Task: estimate the r²SCAN with a full core hole result for an O atom (neighbours Ga at 1.81 Å (which has 4 O), In at 2.06 Å (5 O), In at 2.11 Å (6 O); 2.13 Å from the defect) at an O vacancy (charge +2; the missing O was bonded to 1 In, 1 Ga and 1 Zn; nearest metals Ga at 2.4 Å, In at 2.5 Å, Zn at 2.6 Å, Ga at 2.8 Å and Zn at 3.3 Å) in reduced-density amorphous InGaZnO₄ (ρ = 5.24 g cm⁻³) (1 eV broadening applied, energy calibrant: measured ZnO peak) (remark: such values missed their lab check; a learned potential made the glass).
Answer: onset of the O K-edge absorption (where the cross-section reaches 0.25 Mb) 532.07 eV, centroid of the O K-edge absorption (over 528 to 548 eV) 538.64 eV, peak energy of the O K-edge absorption (1st of 3 peaks) 534.1 eV, peak energy of the O K-edge absorption (2nd of 3 peaks) 536.6 eV and peak energy of the O K-edge absorption (3rd of 3 peaks) 540.2 eV